Computed values

Within r²SCAN, Pt3Si (Pnma, orthorhombic) is found to have a mass density of 17.17 g/cm3, an E_hull (compound itself excluded from the hull) of 72 meV atom⁻¹, a cohesive energy of the solid of 5.96 eV per atom and a D(EF) of 0.23 per eV per atom. Measurements on Pt3Si (Pnma) find a density of 17.19 g/cm³ (β, CFe3 type). ZnWO4 (P2/c, monoclinic) was studied in r²SCANh, where its clamped-ion dielectric permittivity ε(∞) equals 4.60, its wavenumber of the lowest optical phonon at the Γ point equals 88 1/cm and its top of the phonon spectrum at Γ with the LO–TO correction applied equals 923 1/cm. Within Boltzmann equation in r²SCAN+U, Mn2GeO4 (Fd-3m, cubic) (temperature: 300) is found to have a mean relative phonon linewidth at 300 K (BTE, r2SCAN+U) of 2.12 % and a relative contribution of phonon coherences to the lattice thermal conductivity at 300 K (BTE, r2SCAN+U) of 4.48 %. Within HSE06+D3, GeTe2 (I-42d, tetragonal) is found to have a magnetic moment of 0.00 μB/atom.